{"formula": "P adsorbed on free-standing single-layer 2H-WSe₂", "xc": "HSE06 hybrid DFT", "remark": "the same atoms are lower as another defect; such sites, shapes and spins missed their lab check", "vertical distance of P above the outermost atomic plane, charge 0 [Å]": 2.14, "net Bader charge of P in the 0 charge state [e]": 0.00, "overall spin moment when the charge is -1 [Bohr magnetons]": 0.0, "nearest-neighbor P–Se distance in charge state -1 [Å]": 2.11, "vertical distance of P above the outermost atomic plane, charge -1 [Å]": 2.10, "net Bader charge of P in the -1 charge state [e]": -0.15}